Simulation summary

Crystal  Case  Theory  Remark  Energy of the initial state relative to the neutral passivated site alone and NH3 in the gas [eV]  Energy of the final state relative to the neutral passivated site alone and NH3 in the gas [eV]
Si dangling bond (two O neighbors and one Si neighbor) near the interface between SiO2 and Si0.75Ge0.25(110) pseudomorphically strained to Si  1.4 Å into the amorphous SiO2 from interface 1, total charge 0, reaction: Si-H + NH3 → Si-NH2 + H2  r2SCAN+rVV10  one path at one site in one model; an end point may not be fully relaxed; not checked against measurements  -0.02  -0.05